PBEsol gives the (11-20) facet of beryllium zinc sulfide (BeZn₂S₃) (P3m1, #156) (3.7 Å film) a surface energy γ of 0.4 J m⁻².
PET-OMAD-S (machine-learned potential) predicts that the (001) facet of C49 titanium disilicide (8.9 Å film) has a surface energy γ of 1.9 J m⁻².
LDA predicts that the (010) facet of intermetallic TiTaWMo (Cmm2, #35) (6.8 Å film) has a surface energy γ of 2.9 J m⁻².
PBE gives the (101) facet of intermetallic PdPb₂ (I4/mcm, #140) (11.3 Å film) a surface energy γ of 0.5 J m⁻².